Computed values

[r²SCAN+rVV10 on r²SCAN geometries] molybdenum (Mo) in Im3̄m, no. 229, (100) cleavage with H occupying interstitial sites on the fracture plane, H coverage 5.03 atoms nm⁻² or 1 per 2 primitive 1×1 cells, no net cell charge, cleavage through a 1.58 Å interlayer gap (remark: r2SCAN probably overstates the clean faces' magnetism): E_seg per H atom (bulk → relaxed cleavage surface, negative values weaken cohesion) = -1.42 eV, relative change in relaxed work of separation with respect to the pure crystal = -15.3 %